According to harmonic transition-state theory on RPBE//rev-vdW-DF2, the reaction Ir(EtCp)(cod)* + H* → Ir(cod)* + EtCpH* on Ir(100) (EtCpH: 1-ethylcyclopentadiene, cod: 1,5-cyclooctadiene) (remark: the path may rise further; only an estimate, as no saddle converged) has a log10 of the forward rate coefficient in s⁻¹ per surface site at 200 °C, for unit coverages of the reactants of 8.1, a log10 of the forward rate coefficient in s⁻¹ per surface site at 300 °C, for unit coverages of the reactants of 8.8, a log10 of the forward rate coefficient in s⁻¹ per surface site at 400 °C, for unit coverages of the reactants of 9.4 and a lg(k_rev/s⁻¹) at 300 °C, site-normalised, unit coverages of -12.8.
At the harmonic transition-state theory on r2SCAN+rVV10//rev-vdW-DF2 level, the reaction chd* → cyclo[CH₂CHCHCHCHCH]* + H* on Mo(110) precovered with 2.7 CH₂CHCH₂ per nm² (1.12 nm² cell, chd: 1,3-cyclohexadiene) (remark: the same calculation in rev-vdW-DF2 missed its lab check on clean surfaces' barriers; the layer rearranges into a higher form than its reference, and a lower one may exist; may be too fast, as any rise to the separated fragments isn't counted) shows a log10(k1/s⁻¹), forward step, T = 200 °C of 12.8, a log10(k1/s⁻¹), forward step, T = 300 °C of 12.9 and a log10(k1/s⁻¹), forward step, T = 400 °C of 12.9.
According to harmonic transition-state theory on r2SCAN+rVV10//rev-vdW-DF2, the reaction Rh(EtCp)(chd)* → Rh(EtCp)* + chd* on Rh(111) precovered with 7.6 O per nm² (1.57 nm² cell, chd: 1,3-cyclohexadiene) (remark: the same calculation in rev-vdW-DF2 missed its lab check on clean surfaces' barriers; the energy of spin polarization is rev-vdW-DF2's; the layer rearranges into a lower form than its reference; includes a transfer of charge that depends on the cell, and is probably overstated; the layer has a lower arrangement that the search missed; counts from the reactant's rearranged layer; the top may be too high, as its layer is in a higher form than the reactant's; the search may have missed a lower arrangement of the layer; DFT didn't follow the whole path; the slab's lower magnetic state isn't used; may be too fast, as any rise to the separated fragments isn't counted) has a log10(k1/s⁻¹), forward step, T = 200 °C of 3.9, a log10(k1/s⁻¹), forward step, T = 300 °C of 5.4 and a log10(k1/s⁻¹), forward step, T = 400 °C of 6.4.
According to harmonic transition-state theory on optB88-vdW//rev-vdW-DF2, the decomposition of SiH₃Br* into SiH₂Br* and H* over Si/Ti-terminated TiSi₂(131) in the C54 phase (lattice constants ordered a < b < c) (remark: the same calculation in rev-vdW-DF2 missed its lab check on barriers; it probably has a faster way to split) has a log10(k1/s⁻¹), forward step, T = 200 °C of 12.9, a log10(k1/s⁻¹), forward step, T = 300 °C of 12.9, a log10(k1/s⁻¹), forward step, T = 400 °C of 12.9, a lg(k_rev/s⁻¹) at 300 °C, site-normalised, unit coverages of 10.0 and a log10 of the reactive uptake coefficient per gas-surface collision at T = 300 °C of 0.0.